First-principles data

| Compound | Functional | Remark | Reaction enthalpy for dissociation at 298 K [kJ mol⁻¹] | Gibbs energy change on reaction at 298 K and 1 bar [kJ mol⁻¹] | Gibbs energy change on reaction at 500 K and 1 bar [kJ mol⁻¹] | Gibbs energy change on reaction at 700 K and 1 bar [kJ mol⁻¹] |
|---|---|---|---|---|---|---|
| gas-phase reaction [SnBr4]2 → 2 SnBr4 | ωB97M-V//PBE0-D3(BJ) | the dimer is a loose pair | 15.9 | -27 | -61 | -96 |